## Al2O3(0001) (α phase, clean surface), surface Al atom (bonded to 3 O, and to Br of the adsorbate; 0.2 Å above the adsorbate-free surface's top heavy atom) beside intact adsorbed Br2, adsorbate coverage of 0.73 per nm²
PBEsol ΔSCF on r²SCAN+rVV10 geometries results
remark: its lab check passed, but had no case like this
Al 2p3/2 CLS relative to the substrate component: 0.23 eV